First-principles data

Compound & Symmetry & System & Theory & Remark & Result \\
\hline
monoclinic TaBiBa2O6 & - & vanadium-for-bismuth substitution, substituted fraction x = 1/4 & r2SCAN+D3(BJ) & - & total magnetization of the cell 2 Bohr magnetons; highest spin moment of any atom 1.620 Bohr magnetons \\
CoSe & P-3m1, #164 & neutral missing selenium atom (v_Se), cell size N_atoms = 36 & r2SCAN+rVV10 & doubtful & DOS spin polarization near EF -23.12 %; highest spin moment of any atom 2.137 Bohr magnetons \\
Cd2OS & Cmc21, #36 & neutral missing cadmium atom (v_Cd) (4-fold site), pure-element reservoirs, 32-atom supercell & r2SCAN & - & E_form 4.38 eV \\
MnPtCuAl & F-43m & - & mBEEF & doubtful: it includes the strain energy of another functional's geometry & formation energy -0.67 eV per atom \\
monoclinic As2Te3 & - & cobalt-for-tellurium substitution (Co_Te) (site 3 of 3), substituted fraction x = 1/18 & BEEF-vdW & - & calculated energy of the lowest unoccupied state relative to the highest occupied state 0.000 eV \\
corundum-type In2O3 & R-3c & Pd substituting for In, 1 in 12 & r2SCAN & - & total magnetization of the cell 0.960 Bohr magnetons; highest spin moment of any atom 0.632 Bohr magnetons \\
Al6Ti & C2/m, #12 & - & vdW-DF-C09 & - & DOS near EF (about ±0.4 eV) 0.642 states/eV per atom \\
NaO2Br & P21/c, #14 & chlorine-for-bromine substitution (Cl_Br), 12.5% Cl-doped & HSE06 & - & calculated largest gap near EF 3.777 eV; calculated energy of the lowest unoccupied state relative to the highest occupied state 3.777 eV \\
BaTl2S2 & R-3m & - & rVV10 & - & arithmetic mean of the Voigt and Reuss shear moduli 15.59 GPa; Young's modulus E in the Hill approximation 39.76 GPa; elastic stiffness constant C11 56.01 GPa; elastic stiffness constant C12 19.92 GPa; elastic stiffness constant C13 22.08 GPa; elastic stiffness constant C33 33.07 GPa \\
Si2Te3 & P-31m, #162 & - & r2SCAN+rVV10 & - & volume per atom 28.3 A^3/atom \\
ReRb2Cl6 & Fm-3m, #225 & (111) face, 17.2-Å-thick slab & HSE06 & not the ground state & mean nearest-neighbor separation 2.623 angstrom; height difference between the highest and lowest nuclei in the film 14.49 angstrom; shortest interatomic distance 2.353 angstrom \\
Zn6Au2Pd & C2/m, #12 & (100) face, 4.2-Å-thick slab & LDA & - & electron work function 4.16 eV \\
Nb3Cr & Fm-3m & (110) surface, 9.0 Å film & r2SCAN & - & γ_surf 2.32 J/m² \\
AgPt4La & F-43m, #216 & indium-for-silver substitution (In_Ag), substituted fraction x = 1/8 & BEEF-vdW & doubtful: it includes the strain energy of another functional's geometry & energy of substitution -0.79 eV \\
TaMn5 & Cmmm & - & r2SCAN & doubtful & formation energy 0.10 eV per atom \\
SnAt2 & P63mc, #186 & sheet, layer count 3 & r2SCAN+rVV10 & - & electron affinity χ 3.88 eV \\
Co2RhLa6 & P-31m, #162 & (11-20) face, 10.4-Å-thick slab & AM05 & - & DOS near EF (about ±0.2 eV) 0.946 states/eV per atom \\
InTe-I & - & niobium-for-indium substitution (Nb_In) (10-fold site), substituted fraction x = 1/16 & r2SCAN+SOC & - & calculated energy of the lowest unoccupied state relative to the highest occupied state 0.000 eV \\
AuNaS2O8 & P21/c, #14 & neutral sulfur-on-gold antisite defect (S_Au), pure-element reservoirs, 48-atom supercell & MACE-MPA-0 (machine-learned potential) & - & E_form 0.40 eV \\
Co4IrZr & F-43m, #216 & nickel-for-cobalt substitution (Ni_Co), substituted fraction x = 1/16 & HSE06 & - & DOS near EF (about ±0.4 eV) 0.368 states/eV per atom; DOS spin polarization near EF -5.04 %; total magnetization of the cell 33.24 Bohr magnetons; highest spin moment of any atom 2.183 Bohr magnetons \\
CaYPt2 & P4/mmm & - & PET-OMat-S (machine-learned potential) & - & arithmetic mean of the Voigt and Reuss shear moduli 29.60 GPa; Young's modulus E in the Hill approximation 78.73 GPa; elastic stiffness constant C11 114.8 GPa; elastic stiffness constant C12 64.48 GPa; elastic stiffness constant C13 57.10 GPa; elastic stiffness constant C33 108.8 GPa \\
AgGeAsO5 & C2/c, #15 & neutral missing silver atom (v_Ag), cell size N_atoms = 32 & r2SCAN+rVV10 & - & total magnetization of the cell 1 Bohr magnetons; highest spin moment of any atom 0.198 Bohr magnetons \\
BaCo3NiO8 & R-3m & - & PBEsol & - & highest spin moment of any atom 0.286 Bohr magnetons \\
ZnLa2Ca & Immm, #71 & (001) face, 12.3-Å-thick slab & PBEsol & - & DOS near EF (about ±0.2 eV) 1.454 states/eV per atom \\